Simulation summary

Si2BAs (#160), (10-17) slab by r²SCAN+rVV10 (remark: may be polar) → surface energy σ 1.5 J m⁻²
6H-SrIrO3 by PBEsol → magnetic moment per atom 0.0 μ_B/atom
SrAuAs (P63/mmc) by r²SCAN → magnetic moment per atom 0.0 μ_B/atom
Co4GaGe3 (#146) by r²SCAN → max. atomic moment 0.89 μ_B, magnetization 0.36 T, magnitude of the spin polarisation of the Fermi-level density of states 100 %, energy change from FM to the most stable non-FM ordering 15 meV per magnetic atom